Simulation summary

| crystal | symmetry | system | method | remark | result |
|---|---|---|---|---|---|
| V2Pt2SSe7 | Pm | I substituting for Se (site 2 of 7), 1 in 14 | r2SCAN | - | spin polarisation of the electronic states near the Fermi level 55.97 %; total spin moment per cell 4.998 Bohr magnetons; max. atomic spin moment m$_s$ 1.466 Bohr magnetons |
| Ag$_3$CuCo$_2$Sn$_2$ | R$\bar{3}$m | zinc atom occupying a copper lattice site (Zn$_{\mathrm{Cu}}$), 1 in 4 | BEEF-vdW | doubtful | spin polarisation of the electronic states near the Fermi level -9.14 %; total spin moment per cell 0.973 Bohr magnetons; max. atomic spin moment m$_s$ 0.173 Bohr magnetons |
| lanthanum iron oxide(11$\bar{2}$0) slab | R$\bar{3}$c | 5.4 Å film | r2SCAN | doubtful | spin polarisation of the electronic states near the Fermi level -54.96 % |
| Zr$_2$VPdN | P4/mmm | carbon atom occupying a nitrogen lattice site (C$_{\mathrm{N}}$), 1 in 6 | HSE06 | - | spin polarisation of the electronic states near the Fermi level -16.48 %; max. atomic spin moment m$_s$ 1.454 Bohr magnetons |
| (100)-oriented tetragonal DyNi2Ge2 surface | No. 139 | 8.1 Å film | PBEsol | - | spin polarisation of the electronic states near the Fermi level -68.75 %; max. atomic spin moment m$_s$ 4.679 Bohr magnetons |
| Au$_3$Cu | Pm$\bar{3}$m | molybdenum atom occupying a gold lattice site (Mo$_{\mathrm{Au}}$), 1 in 24 | r2SCAN | - | spin polarisation of the electronic states near the Fermi level -4.92 % |
| TiPd2Zn3 | P4mm | (110) surface, 4.5 Å film | r2SCAN | doubtful | spin polarisation of the electronic states near the Fermi level 7.02 % |
| ScHfCo2 | P4/mmm | (110) surface, 6.6 Å film | HSE06 | - | spin polarisation of the electronic states near the Fermi level 7.93 %; max. atomic spin moment m$_s$ 1.665 Bohr magnetons |
| Hf2Co2Au | P4/mbm | (100) surface, 3.5 Å film | PBEsol | doubtful | spin polarisation of the electronic states near the Fermi level -17.32 % |
| Fe$_2$CoPt$_2$Ni(110) slab | P4mm | 5.6 Å film | mTASK | doubtful | spin polarisation of the electronic states near the Fermi level -67.89 % |
| Hf2Ti3VN6 | Pm | neutral V-on-Ti antisite (site 1 of 3), 24-atom cell | r2SCAN | - | spin polarisation of the electronic states near the Fermi level 11.21 % |
| Ba$_2$MgSbO$_6$ | Fm$\bar{3}$m | manganese atom occupying an antimony lattice site (Mn$_{\mathrm{Sb}}$), 1 in 4 | HSE06 | - | spin polarisation of the electronic states near the Fermi level -92.97 %; total spin moment per cell 2 Bohr magnetons; max. atomic spin moment m$_s$ 2.777 Bohr magnetons |